DFT results

Q: What does r2SCAN+rVV10 give for the etch step (*O)2SiF2 + CF4(g) → (*O)SiF3 + *OCF3 (CF4 breaking the Si-O back bond) on α-quartz SiO2(0001) surface with 9.7 F atoms/nm² (simulation cell of 1.44 nm²)?
A: The Si-F distance at the transition state (a bond that the reaction forms) is 1.67 Å, the O-C distance at the transition state (a bond that the reaction forms) is 2.37 Å, the scissile F–C bond length in the transition structure is 2.49 Å and the scissile Si–O bond length in the transition structure is 1.75 Å.

Q: What does r2SCAN+rVV10 give for the etch step (*Ge)2(*GeH)SiF + HF(g) + H2O(g) → (*Ge)(*GeH)SiF2 + *GeH + H2O(g) (HF breaking the Si-Ge back bond, with H2O as the proton's relay; Ge in place of three of the site's Si neighbours) on Si(100)-(2×1):H with one H on each dimer atom (surface area of 1.18 nm² per cell) (remark: the saddle covers only a later part of the step)?
A: The silicon-fluorine distance in the transition-state geometry, for the bond that forms is 1.64 Å, the oxygen-hydrogen distance in the transition-state geometry, for the bond that forms is 0.98 Å, the germanium-hydrogen distance in the transition-state geometry, for the bond that forms is 1.92 Å, the r(F-H) at the TS, bond broken is 1.69 Å, the r(O-H) at the TS, bond broken is 1.14 Å and the r(Si-Ge) at the TS, bond broken is 3.15 Å.